Calculated properties

RuPb (#198) by HSE06 -> calculated band gap 0.3 eV
Sr$_2$Zn$_2$As$_3$ (#12) by HSE06 -> calculated band gap 0.7 eV
LaCO (#12) by HSE06 -> calculated band gap 4.3 eV
VMo$_3$ (#225) by r2SCAN -> calculated band gap 0.0 eV